Computed values

r²SCAN+rVV10 predicts that one Se atom on free-standing monolayer h-BN with a 21.8° tilt boundary of pentagons and heptagons, with N-N bonds (the relaxed defect's two sides differ, and one is called the upper, at the transition state for passing through) (remark: bonds of the sheet break open) has a distortion energy of the sheet of 9.25 eV and a total magnetic moment of 0.00 Bohr magnetons.
r²SCAN+rVV10 gives the band of the N-H stretch of NH bonded to two Hf and Mo (one mode per cell) at the reacting site after the step N-H* + MoO2Cl2 → N-MoO2Cl* + HCl on monoclinic HfO₂(001) surface after amination, with 3.8 bridging NH₂ per nm² and 3.8 bridging OH per nm² (1.1 nm² cell) (remark: the product may have lower forms) a mean bond length ⟨r⟩ of the stretching bonds of 1.018 Å and a Cartesian IFC between the bonded atoms in the bond direction of 40.5 eV/Å².
RPBE ΔSCF on r²SCAN+rVV10 geometries predicts that a surface Pt atom (bonded to 9 Pt, and to Cl of the adsorbate; level with the adsorbate-free surface's top heavy atom; one of 3 alike) beside the adsorbed product of the step SiCl4 → SiCl3* + Cl* on bare Pt(111) (coverage 0.94 per nm²) (remark: its lab check passed, but had no case like this; the program warned about the relaxation's electronic state; the product may have lower forms) has a Pt 4f7/2 core-level binding energy relative to EF (calibrated against one experimental peak) of 70.92 eV and a Pt 4f7/2 CLS relative to the substrate component of -0.14 eV.
r²SCAN-D4/SMD//B3LYP-D4 predicts that the cleavage of the Ge–Si bond by HF in water for the GeHF₂-SiH₃ cluster model of SiGe (3 further explicit waters, etchant at 1 mol/L, direct path with no adduct) (remark: this method missed its lab check) has a product-complex free energy at 25 °C, referenced to the free reactants of 1.0 kJ mol⁻¹.